First-principles data

compound; symmetry; case; functional; remark; result
amorphous HfO2 on amorphous SiO2; -; "O atom (bonded to 3 Hf at 2.00 to 2.29 Å; 2.4 Å from the defect's centre; 1.7 Å into the amorphous HfO2 from the interface) at interstitial H (charge -1; 0.4 Å into the amorphous SiO2 from the interface) in a stack"; DFT-HSE06; "one small model of the interface; includes a wider rearrangement of the stack"; intrinsic-atomic-orbital (IAO) charge of O (ground state) -0.77 e
ordered Ga0.875Al0.125As; F-43m, No. 216; cadmium at the gallium position, an ordered alloy, on the 24g site with 4 As neighbours at a mean 2.46 Å; r2SCAN with HSE06 band edges; this method missed its lab check; "highest stable charge 0.00 e; lowest stable charge -1 e"
tetragonal (P4mm) KNbO3(001) sandwiched between short-circuited Pt(001) electrodes; -; 16 cation planes thick, ending in NbO2 below and KO above, fcc Pt strained to fit the film, abrupt single-domain model, polarized toward the top interface; TASK on r2SCAN+rVV10 geometries; "the same calculation in HSE06 missed its lab check; a band edge is near the Fermi level in r2SCAN+rVV10, so carriers may spill into the film"; "electron barrier (interface that the polarization points away from) 0.20 eV; electron barrier (interface that the polarization points toward) 0.22 eV; hole barrier (interface that the polarization points away from) 2.24 eV; hole barrier (interface that the polarization points toward) 2.23 eV"
monoclinic HfO2; -; complex formed by silicon at the hafnium position and scandium at the hafnium position, charge -2, spin 1/2, about C1 symmetry, nucleus: Si with 3 O at 1.66 to 1.68 Å, part of the defect and with the most spin; PBEsol on HSE06 geometries; -; net spin on the atom (in its Voronoi cell) 0.565 electrons
α-quartz SiO2; -; complex formed by an interstitial copper atom and magnesium at the silicon position, charge +2, spin 3/2, about C1 symmetry, nucleus: Si with 4 O at 1.59 to 1.68 Å, 1.68 Å from the atom with the most spin; DFT-HSE06; the isotropic part lacks core polarization; "isotropic ²⁹Si hyperfine coupling a 11.2 MHz; axial ²⁹Si hyperfine coupling b (A∥ = a + 2b) 0.29 MHz"
TaCl5* → TaCl4* + Cl* on I-precovered, Al-terminated Al3Ta(110) (4.3 I/nm²); -; 1.4 nm² cell; rev-vdW-DF2; -; "Ta-Cl distance in the transition state (breaking bond) 3.96 Å; magnitude of the transition state's imaginary frequency (rigid slab) 13 cm-1; net Bader charge on the adsorbate in the transition state -0.53 e; zero-point correction to the forward barrier -0.01 eV"
β-Si3N4(0001) with surface densities of 6.0 nm⁻² for NH2 and 6.0 nm⁻² for NH; -; "band of the bend of NH bonded to two Si (the higher in wavenumber of 2 such; 2 modes per cell) at the reacting site after the step N-H* + N-Hf(NH2)3* → (N)2Hf(NH2)2* + NH3 (earlier: HfCl4 binds at N-H and loses Cl as HCl, then NH3 replaces the grafted group's Cl with NH2, releasing HCl (three times)), 1.5 nm² cell"; DFT-PBEsol; "not checked against measurements; the product may have lower forms; rough, from few k-points"; infrared intensity (per cell, summed over both in-plane directions) 320 km/mol
aqueous cleavage of the Ti-N bond of Ti(NH2)3-NHTi(NH2)3 (a cluster model of a nitrogen-rich nitride of Ti) by HO2⁻ (keeping its O-O bond); -; 3 further explicit waters, etchant at 1 mol/L, a path on which the metal first binds the new group; ωB97M-V/SMD//B3LYP-D4; "this method missed its lab check; includes the metal's uptake of water; the metal may hold too few waters; forms with a further bridge, which can be much lower, were left out"; "electronic energy of the reactant complex relative to the separated reactants -402.8 kJ/mol; electronic energy of the first transition state relative to the separated reactants (Ti-O forms and H transfer) -389.0 kJ/mol; electronic energy of the first intermediate relative to the separated reactants (with the bond whole and a new group other than water on the metal) -419.9 kJ/mol; electronic energy of the second transition state relative to the separated reactants (H transfer) -412.0 kJ/mol; electronic energy of the second intermediate relative to the separated reactants (with the bond whole and a new group other than water on the metal) -440.8 kJ/mol; electronic energy of the third transition state relative to the separated reactants (H transfer) -434.8 kJ/mol"
gas-phase conversion of WHCl5 to WH2Cl4 via protonolysis by H2 with release of HCl; -; -; transition-state theory with Eckart tunneling on ωB97M-V//ωB97X-D3(BJ); "this method missed its lab check on rates; a lower saddle may exist"; "log10 of the reaction probability per collision (100 °C, high-pressure limit) -15.8; log10 of the reaction probability per collision (200 °C, high-pressure limit) -13.2; log10 of the reaction probability per collision (300 °C, high-pressure limit) -11.5; log10 of the reaction probability per collision (400 °C, high-pressure limit) -10.3"
C transport along the coincidence interface of Mo(110) with TaN(0001) of WC type, Ta-terminated; -; matched at 15:14 surface cells, rotated by 0.4°, TaN strained by 1.4% and -0.7%; RPBE; "the same calculation in r2SCAN missed its lab check; an idealized interface"; "activation energy including any defect formation (along [-111]) 2.77 eV; activation energy including any defect formation (along [1-12]) 2.77 eV; activation energy in the easiest direction minus the bulk's 1.53 eV; activation energy in the easiest direction minus the bulk's, plus the segregation energy -0.47 eV"
In-Ga-Zn oxide (amorphous, 4:1:1 metal atomic ratio); -; "O vacancy with one H 4.0 Å away (charge 0; as H on metal; the missing O was bonded to 3 In and 1 Ga; the metals nearest to the vacant site are In at 1.8 Å, In at 1.9 Å, In at 2.5 Å, In at 3.3 Å and In at 3.4 Å)"; HSE06 on r2SCAN geometries; "not checked against measurements; a learned potential made the glass; it may ionize in a larger cell; this form is never the stable one in HSE06"; "standard deviation of the whole ESR pattern from In, Ga and H hyperfine splittings 258.3 mT; standard deviation of the whole ESR pattern from In, Ga and H hyperfine splittings (without the nucleus that adds most) 176.1 mT; participation ratio of the spin (as a share of a cell of about 170 atoms) 0.049"
gaseous ScH2; -; name: scandium dihydride; binary-encounter-Bethe (BEB) theory on G0W0 levels//ωB97X-D3(BJ); not checked against measurements; "electron-impact ionization rate coefficient (Maxwellian electrons, kT = 2 eV) 7.9e-16 m³/s; electron-impact ionization rate coefficient (Maxwellian electrons, kT = 3 eV) 4.1e-15 m³/s; electron-impact ionization rate coefficient (Maxwellian electrons, kT = 5 eV) 1.8e-14 m³/s; electron-impact ionization rate coefficient (Maxwellian electrons, kT = 10 eV) 6.4e-14 m³/s"
V_N near the Al2SiO5/GaN(0001) interface; -; 1.5 Å into the GaN from interface 1, the Ga face, (0001), of GaN against Al2SiO5; DFT-r2SCAN; "one site in one model; a metastable level in HSE06; the defect moves or rebonds away from this site; includes a wider rearrangement of the stack; the same calculation in HSE06 missed its lab check"; "transition level above valence band of GaN (+3/+2) 2.05 eV; transition level above valence band of GaN (+2/+1) 1.55 eV"
bare (010) face of beta-Ga2O3; -; "C atom (bonded to O and Mo; one of 5 alike) of intact adsorbed Mo(CO)6, coverage 0.73 per nm²"; r2SCAN+rVV10; the surface is metastable, as it has a lower form; "bond length C-O 1.14 Å; bond length C-Mo 2.04 Å; height above the adsorbate-free surface's top heavy atom 4.4 Å"
Rh(C2H4)2(acac) adsorbed on the (111) facet of rhodium precovered with 11.4 Al per square nanometre; -; 1.57 nm² cell, acac: acetylacetonate; rev-vdW-DF2; "this method missed its lab check on clean surfaces; the surface itself rearranges; it may split as it lands; the layer has a lower arrangement that the search missed; the search may have missed a lower arrangement of the layer"; adsorption energy (negative if bound) -4.71 eV
polar o-HfO2 with 6.25% of the cations replaced by Gd and 1.56% of the O sites left vacant as compensation; -; (001) film at -3% biaxial strain, one quasi-random Hf30Gd2O63 cell, uniform polarization reversal through the tetragonal structure; r2SCAN+rVV10; -; "mean travel of the anions relative to the cations 0.570 Å; effective charge of an anion over its travel -2.05 e"